First-principles data

Crystal & System & Functional & Remark & Result \\
\hline
Cl-covered Si(001)-2×1 & reaction BH3(g) + Cl* → BH2* + HCl(g) (exchange with a surface group; the two bonds swap partners) at a surface Ge atom next to Si, 2.36 nm² cell & r2SCAN+rVV10 & - & ΔZPE‡ relative to the adsorbed pre-reaction complex -0.11 eV; zero-point vibrational energy (ZPVE) correction to the transition state energy with respect to the isolated reactants 0.00 eV; vibrational zero-point contribution to the adsorption energy ΔE$_{ads}$ in the pre-reaction complex 0.11 eV; ZPE correction to the reaction energy from separated reactants to separated products -0.01 eV \\
clean GaN(0001) with N adatoms & reaction 2 N (adatoms) → N2(g) (desorption of a group V dimer) at two adatoms in neighbouring hollows (bare N and bare N), not counting the cost of moving one adatom there from the 2×2 pattern, 1.05 nm² cell & r2SCAN+rVV10 & its electronic state is in doubt & zero-point correction to the activation barrier -0.07 eV \\
H/Si(001)-(2×1), H-covered everywhere but the reaction site & reaction SiHCl* → Si* + HCl(g) (elimination from an adsorbed fragment; the group's Cl leaves with one of its own H atoms) bridging the two atoms of one dimer (Si and Si), surface cell area 2.36 nm² & r2SCAN+rVV10 & - & zero-point correction to the activation barrier -0.12 eV; zero-point vibrational energy (ZPVE) correction to the reaction energy for forming the separated products -0.08 eV \\
SiO$_{2}$(101) (α-cristobalite) with a surface hydroxyl density of 4.9 nm⁻² in the form of single silanols & etch step (*O)2SiF2 + HF(g) → (*O)SiF3 + *OH (HF breaking the Si-O back bond, with a neighbouring group of the surface as the proton's relay; once the site has reacted with 1 HF), surface unit cell of 1.63 nm² & r2SCAN+rVV10 & - & change in zero-point energy from the adsorbed state to the transition state -0.02 eV; ΔZPE‡ (separated reactants → TS) 0.09 eV; ZPE contribution to the adsorption energy of the unreacted adsorbed state 0.1 eV; difference in zero-point vibrational energy between the product and the separated reactants 0.11 eV \\